Simulation summary

crystal, symmetry, system, theory, remark, result
rocksalt TlBr, -, "neutral interstitial hydrogen, 32-atom cell", DFT (PBE), doubtful, highest spin moment of any atom 0.711 μ_B
HfSiO4, "Cmmm, no. 65", "(010) surface, 9.8 Å film", HSE06@PBE, -, "theoretical direct gap E_g,dir 3.057 eV"
MoMgPbSrO6, "I-4, no. 82", -, DFT (PBEsol), -, volumetric mass density 6.888 g/cm^3; nearest-neighbor distance averaged over all atoms 2.067 Å; lattice constant a 5.553 Å; c lattice constant 7.989 Å; mean Sr–neighbor distance (12 nearest neighbors) 2.800 Å; mean Pb–neighbor distance (12 nearest neighbors) 2.800 Å
rhombohedral CrLaO3, -, "titanium-for-chromium substitution, 1 in 8", DFT (PBEsol), -, energy of substitution -2.18 eV
SnGe2, "P3m1, no. 156", "neutral vacant tin site (site 2 of 2), 24-atom cell, Sn-rich", PET-OMAD-S (machine-learned potential), -, E_f 1.61 eV
NaLaOSe, R3m, -, DFT (PBE), without LO-TO splitting, highest phonon wavenumber at q = 0 (without LO–TO splitting) 295 cm⁻¹
Ge5Si, "R3, no. 146", "neutral silicon antisite on the germanium site (site 5 of 6), 24-atom cell", TASK, -, theoretical maximum gap around the Fermi energy 0.448 eV; theoretical electronic gap between occupied and empty levels 0.448 eV
Al5BN4P2, "P3m1, no. 156", "selenium-for-phosphorus substitution (3-fold site), 1 in 8", DFT-LDA, -, DOS within ~0.4 eV of E_F 0.121 states/eV per atom